First-principles data

| Formula | Space group | Case | Theory | Remark | Result |
|---|---|---|---|---|---|
| Bi₂InMg₉(001) slab | P4/mmm | terminated by 2 Mg, with MgBi beneath and, on the other side, MgBi-terminated, with 2 Mg beneath | r2SCAN | - | surface energy averaged over both terminations 0.58 J/m^2; mean direction-averaged surface stress (tensile positive) 1.9 N/m |
| ZrMgN₂ | R-3m | magnesium vacancy, growth conditions giving the lowest defect formation energy | r²SCAN with HSE06 band edges | further charges may be stable | energy of formation for net charge +4 with the electron chemical potential at the VBM 2.60 eV; energy of formation for net charge +3 with the electron chemical potential at the VBM 3.58 eV; energy of formation for net charge +2 with the electron chemical potential at the VBM 4.49 eV; energy of formation for net charge -2 with the electron chemical potential at the VBM 5.84 eV |
| Lu0.375Gd0.625TaO4 | P2/c | random alloy | HSE06 | - | calculated bandgap energy 5.70 eV |
| K2MgH4 | I4/mmm | Na on K's site, in equilibrium with the phases into which the crystal would decompose | r²SCAN with HSE06 band edges | - | energy of defect formation with the Fermi level at the gap centre 0.35 eV |
| Al₄GaSb₅ | Imm2 | antisite antimony on the aluminum sublattice, crystallographic site 4d, (x, y, z) = (0, 0.4, 0.0) | r²SCAN+rVV10 with HSE06 band edges | - | (+2/+1) level relative to the valence band maximum 0.43 eV; (+2/+1) level's depth below the conduction band minimum 1.17 eV; (+1/0) level relative to the valence band maximum 0.86 eV; (+1/0) level's depth below the conduction band minimum 0.74 eV; (0/−1) level relative to the valence band maximum 1.51 eV; (0/−1) level's depth below the conduction band minimum 0.09 eV |
| MnB4O7 | Cmcm | (010) surface, ending in O over 2 B, Mn, 4 O and 2 O, from the bulk band edges | HSE06 | - | valence band maximum below the vacuum level 6.88 eV |
| Co₄TbB(0001) slab | P6/mmm | terminated by 3 Co, with TbB₂ beneath | r2SCAN | - | work function 4.53 eV |
| AgAlO2 | Pna21 | - | r2SCAN | - | minimum Al–O interatomic distance 1.75 Å; minimum Ag–O interatomic distance 2.34 Å |
| BaLa2In2O7 | P42/mnm | La vacancy | r²SCAN with HSE06 band edges | - | N_unpaired (q = +1) 0.00; N_unpaired (q = 0) 1; N_unpaired (q = -1) 0.00; N_unpaired (q = -2) 1; N_unpaired (q = -3) 0.00 |
| Ba(OH)Br | Pnma | interstitial H, in the growth that favours it most | r²SCAN with HSE06 band edges | - | energy of defect formation with the Fermi level at the gap centre 0.67 eV |
| In₂C₃N₆ | R-3c | chromium substitutional on indium | HSE06 | further charges may be stable | (+1/0) level relative to the valence band maximum 0.16 eV; (+1/0) level's depth below the conduction band minimum 3.21 eV |
| SnGa₂Co₂(0001) slab | P-3m1 | Ga-terminated, with Co beneath | r2SCAN | - | direction-averaged surface stress (tensile positive) 1.5 N/m |
| Mn₅Ba₆O₁₆(010) slab | Cmce | terminated by BaO (out of BaMnO), with MnO, 2 O, BaO, Mn (out of BaMnO) and BaO beneath | r²SCAN+U | - | Ba surface-atom displacement along the outward normal, referenced to the slab center -0.11 Å; O surface-atom displacement along the outward normal, referenced to the slab center -0.04 Å |
| Al₃CuP₂Se₂ | P-4m2 | copper vacancy | r²SCAN with HSE06 band edges | - | (0/−1) level relative to the valence band maximum 0.18 eV; (0/−1) level's depth below the conduction band minimum 1.73 eV |
| CuIr₂Sc₄(01-12) slab | R-3m | terminated by half a plane of Cu, with 2 Sc beneath | r2SCAN | - | Cu surface-atom displacement along the outward normal, referenced to the slab center -0.40 Å |
| La2RuIr3P4 | P-4m2 | (112) surface, ending in Ir over P | r2SCAN | - | work function 3.93 eV |
| AgHg2GaS4 | I-42m | S vacancy, in the growth that favours it most | r²SCAN with HSE06 band edges | further charges may be stable | energy of defect formation with the Fermi level at the gap centre 0.94 eV |
| monoclinic AlNbO4 | C2/m | Al migration by the vacancy mechanism, charge: 3, path: the easiest | r²SCAN on a learned potential's paths | - | diffusion barrier 1.88 eV |
| MoTe2 | P-6m2 | Mo on Te's site, site 2g at 0 0 0.24, in the growth that favours it most | r²SCAN+rVV10 with HSE06 band edges | further charges may be stable | energy of formation for net charge +2 with the electron chemical potential at the VBM 3.44 eV; energy of formation for net charge +1 with the electron chemical potential at the VBM 3.83 eV; energy of formation for net charge 0 with the electron chemical potential at the VBM 4.19 eV; energy of formation for net charge -1 with the electron chemical potential at the VBM 4.99 eV; energy of formation for net charge -2 with the electron chemical potential at the VBM 6.40 eV |
| HP-V₂O₉P₂ | - | oxygen–phosphorus anti-site defect pair, charge: 0 | r²SCAN+U | ends as another defect, in which an exchanged atom lies far from the site that it was given | defect formation energy E_form of a closely spaced antisite pair 10.14 eV |
| ScAsS3 | Pnma | S on As's site | r²SCAN+rVV10 with HSE06 band edges | - | (+1/0) level relative to the valence band maximum 0.57 eV; (+1/0) level's depth below the conduction band minimum 1.02 eV; (0/−1) level relative to the valence band maximum 0.71 eV; (0/−1) level's depth below the conduction band minimum 0.88 eV |
| BaNbSbO6 | P-31c | K on Ba's site | r²SCAN with HSE06 band edges | - | N_unpaired (q = +1) 0.00; N_unpaired (q = 0) 1; N_unpaired (q = -1) 0.00 |
| VTiSrO₅ | C2/c | - | r2SCAN | - | E_f -3.11 eV per atom |
| Ca0.631Ba0.369O | Fm-3m, No. 225 | statistically disordered mixed crystal | HSE06 | - | calculated band gap including spin-orbit coupling 4.11 eV |